Computed values

| Formula | Symmetry | Functional | Minimum Si–Se interatomic distance [Å] | Minimum Li–Se interatomic distance [Å] | Minimum Eu–Se interatomic distance [Å] |
|---|---|---|---|---|---|
| Li2EuSiSe4 | I-42m | r2SCAN meta-GGA | 2.28 | 2.57 | 3.23 |